Calculated properties

r2SCAN meta-GGA predicts that CsInF3 in Fm-3m has a crystal density of 4.88 g/cm^3, an energy relative to competing phases of 6 meV atom⁻¹ and a cohesive energy per atom of 3.87 eV atom⁻¹.
Experimentally, MnSe (Fm-3m) has a density of 5.55 g/cm³ (288 K) and a cohesive energy of 680 kJ/mol (heats of formation). r2SCAN meta-GGA predicts that MnSe in P4/nmm has a crystal density of 4.49 g/cm^3, an energy relative to competing phases of 35 meV atom⁻¹ and a cohesive energy per atom of 3.78 eV atom⁻¹.
r2SCAN+rVV10 predicts that TlAl2SbO6 in C2/m has a crystal density of 5.37 g/cm^3 and a cohesive energy per atom of 5.27 eV atom⁻¹.
r2SCAN+U predicts that Sr4Fe2Ti2O11 in Cmmm has a crystal density of 5.14 g/cm^3 and an energy relative to competing phases of 21 meV atom⁻¹.
r2SCAN+U gives Cr2O5 in C2/c a crystal density of 4.56 g/cm^3 and a DOS at E_F of 0.311 per eV per atom.
DFT (PBE) predicts that Cr2ZrTe4 in C2/m has a crystal density of 6.37 g/cm^3, an energy relative to competing phases of 77 meV atom⁻¹, a cohesive energy per atom of 3.84 eV atom⁻¹ and a DOS at E_F of 0.51 per eV per atom.
r2SCAN+D4 gives As4Te2S3 in P21/m a crystal density of 4.15 g/cm^3 and an energy relative to competing phases of 51 meV atom⁻¹.
optB86b-vdW predicts that NaSnP in P63mc has a crystal density of 3.66 g/cm^3 and an energy relative to competing phases of 31 meV atom⁻¹.
r2SCAN+rVV10 predicts that Cs2PdBr4 in I4/mmm has a crystal density of 4.03 g/cm^3, an energy relative to competing phases of 25 meV atom⁻¹ and a cohesive energy per atom of 3.07 eV atom⁻¹.
DFT (PBE) gives MgNiRuB2 in F222 a crystal density of 5.41 g/cm^3, an energy relative to competing phases of 157 meV atom⁻¹, a cohesive energy per atom of 5.27 eV atom⁻¹ and a DOS at E_F of 0.13 per eV per atom.
DFT (PBE) gives CrSeBr in F-43m a crystal density of 4.74 g/cm^3, an energy relative to competing phases of 13 meV atom⁻¹ and a cohesive energy per atom of 3.36 eV atom⁻¹.
r2SCAN meta-GGA gives ScZr4NbAl2 in I4/mmm a crystal density of 5.70 g/cm^3, an energy relative to competing phases of 49 meV atom⁻¹, a cohesive energy per atom of 5.31 eV atom⁻¹ and a DOS at E_F of 0.82 per eV per atom.
r2SCAN meta-GGA gives Cs2MgPuO6 in I4/mmm a crystal density of 6.02 g/cm^3, an energy relative to competing phases of 193 meV atom⁻¹, a cohesive energy per atom of 4.46 eV atom⁻¹ and a DOS at E_F of 0.19 per eV per atom.
DFT (PBE) gives CuCrOCl2 in C2/c a crystal density of 3.81 g/cm^3, an energy relative to competing phases of 243 meV atom⁻¹, a cohesive energy per atom of 3.64 eV atom⁻¹ and a DOS at E_F of 0.16 per eV per atom.
r2SCAN+U predicts that K3NiSiO5 in P1 has a crystal density of 2.66 g/cm^3 and an energy relative to competing phases of 66 meV atom⁻¹.
In the lab, BaPbO3 (perovskite, Pm-3m) shows a density of 8.3 g/cm³. r2SCAN meta-GGA predicts that BaPbO3 in Imma has a crystal density of 8.26 g/cm^3, an energy relative to competing phases of -30 meV atom⁻¹ and a cohesive energy per atom of 4.59 eV atom⁻¹.
r2SCAN meta-GGA predicts that La2IrSi in Cmc21 has a crystal density of 8.34 g/cm^3, a cohesive energy per atom of 5.72 eV atom⁻¹ and a DOS at E_F of 0.79 per eV per atom.
DFT (PBE) gives IrF9 in P-3m1 a crystal density of 2.71 g/cm^3, an energy relative to competing phases of -2 meV atom⁻¹ and a cohesive energy per atom of 2.83 eV atom⁻¹.
r2SCAN+rVV10 predicts that Mn6P2Se3 in R3m has a crystal density of 5.28 g/cm^3, an energy relative to competing phases of 37 meV atom⁻¹ and a cohesive energy per atom of 4.01 eV atom⁻¹.
r2SCAN+rVV10 predicts that Cs2MnZnAs2 in Pccm has a crystal density of 5.32 g/cm^3, an energy relative to competing phases of 12 meV atom⁻¹ and a cohesive energy per atom of 2.75 eV atom⁻¹.
r2SCAN meta-GGA predicts that CaNiRu in Imma has a crystal density of 6.69 g/cm^3, a cohesive energy per atom of 4.38 eV atom⁻¹ and a DOS at E_F of 0.79 per eV per atom.
r2SCAN meta-GGA predicts that double perovskite Ba2MgWO6 in Fm-3m has a crystal density of 7.20 g/cm^3, an energy relative to competing phases of -54 meV atom⁻¹ and a cohesive energy per atom of 6.09 eV atom⁻¹.
r2SCAN meta-GGA predicts that V3Re2Os2Al in R-3m has a crystal density of 14.17 g/cm^3, an energy relative to competing phases of 15 meV atom⁻¹, a cohesive energy per atom of 6.61 eV atom⁻¹ and a DOS at E_F of 0.28 per eV per atom.
In the lab, Hf3AlN (phase not stated) shows a density of 11.2 g/cm³ (ceramic). r2SCAN meta-GGA gives Hf3AlN in Cmcm a crystal density of 11.52 g/cm^3, an energy relative to competing phases of -35 meV atom⁻¹, a cohesive energy per atom of 6.54 eV atom⁻¹ and a DOS at E_F of 0.46 per eV per atom.
DFT (PBEsol) predicts that CaNi4Cu in P-6m2 has a crystal density of 7.02 g/cm^3 and a DOS at E_F of 0.84 per eV per atom.
In the lab, GaAs (F-43m) shows a density of 5.32 g/cm³ (cubic, 298 K) and a cohesive energy of 3.26 eV per atom. r2SCAN meta-GGA predicts that cubic GaAs has a crystal density of 5.28 g/cm^3 and a cohesive energy per atom of 3.31 eV atom⁻¹.
r2SCAN+rVV10 gives Rb2SiI6 in Fm-3m a crystal density of 4.54 g/cm^3, an energy relative to competing phases of 79 meV atom⁻¹ and a cohesive energy per atom of 2.59 eV atom⁻¹.
DFT (PBE) gives Ge5B2O9Te4 in P1 a crystal density of 2.40 g/cm^3, an energy relative to competing phases of 51 meV atom⁻¹ and a cohesive energy per atom of 4.72 eV atom⁻¹.
r2SCAN+rVV10 predicts that GeH in P-3m1 has a crystal density of 3.57 g/cm^3, an energy relative to competing phases of 111 meV atom⁻¹ and a cohesive energy per atom of 3.09 eV atom⁻¹.
r2SCAN+rVV10 gives TlAuSe in P63/mmc a crystal density of 10.36 g/cm^3, a cohesive energy per atom of 3.16 eV atom⁻¹ and a DOS at E_F of 0.048 per eV per atom.
As measured, WB (I41/amd) has a density of 15.734 g/cm³ (X-ray density). As measured, WB (tetragonal, I41/amd) has a cohesive energy of 7.73 eV per atom (atomization energy from thermochemical data at 298 K). r2SCAN meta-GGA gives WB in Fm-3m a crystal density of 14.65 g/cm^3, a cohesive energy per atom of 7.21 eV atom⁻¹ and a DOS at E_F of 0.48 per eV per atom.
DFT (PBE) predicts that LaPtAl2Si in I4mm has a crystal density of 7.02 g/cm^3, a cohesive energy per atom of 5.20 eV atom⁻¹ and a DOS at E_F of 0.29 per eV per atom.